Calculated properties

r2SCAN+U run on La2NiGeO6 [R-3] finished: bulk modulus = 177 GPa